Computed values

At the LAK on r²SCAN geometries level, a Ga atom (bonded to 4 O; 2.39 Å from the defect) at interstitial H (charge -1; as a hydroxyl; nearest metals Ga at 2.4 Å, In at 2.5 Å, In at 2.6 Å, In at 2.8 Å and Ga at 3.0 Å) in amorphous InGaZnO4 of low density (4.75 g/cm³) (remark: such values missed their lab check; a learned potential made the glass; it may ionize in a larger cell; metals trap two of the electrons, and in HSE06 such forms are almost never as stable as charge +1; the sign means little, as η is near 1) shows a ⁷¹Ga quadrupole coupling C_Q (eQV_zz/h) of -12.1 MHz.